Calculated properties

compound & space group & case & functional & remark & result \\
\hline
BiO4Ta & Pnc2, no. 30 & - & DFT-PBEsol & - & mean clamped-ion dielectric constant 6.087; directionally averaged long-wavelength refractive index 2.467 \\
Al2S2Te & I41md, no. 109 & - & AK13 & - & mean clamped-ion dielectric constant 4.402; directionally averaged long-wavelength refractive index 2.098; double refraction (n_e − n_o) -0.052 \\
monoclinic AlNbO4 & C2/m, no. 12 & biaxially strained by -2% in the (001) plane & r²SCAN+D3(BJ)-ATM & - & mean clamped-ion dielectric constant 3.884; directionally averaged long-wavelength refractive index 1.971 \\
MgTl2SeSTe2 & P1 & - & DFT-r2SCAN & doubtful & mean clamped-ion dielectric constant 9.642; directionally averaged long-wavelength refractive index 3.105 \\